First-principles data

| Formula | Symmetry | Functional | Energy separation between the two highest valence bands [eV] |
|---|---|---|---|
| C₁₀H₇F₂MnO₂ | P1̄ | r²SCAN+rVV10 | 0.00 |
| C13H10BrNO2 | P-1 | r²SCAN+rVV10 | 0.04 |
| Zn₂Sn₂Sb₃P | C2 | r²SCAN+rVV10 | 0.03 |
| C₂H₆Zn | P2₁/c | r²SCAN+rVV10 | 0.00 |
| Cs₃YAc₂O₆ | C2/m | r2SCAN meta-GGA | 0.00 |
| BAsO₃ | P1̄ | r²SCAN+rVV10 | 0.40 |
| C4H6O3 | P21/c | r²SCAN+rVV10 | 0.00 |
| PbHoCuSe₃ | Pnma | r2SCAN meta-GGA | 0.00 |
| CaNb₄O₁₁ | P6₃22 | r2SCAN meta-GGA | 0.00 |
| CuGaSeS | I2₁2₁2₁ | r2SCAN meta-GGA | 0.03 |
| BaSrB₂O₅ | P2₁/c | r2SCAN meta-GGA | 0.00 |
| FrSeH | I4/m | r²SCAN+rVV10 | 0.00 |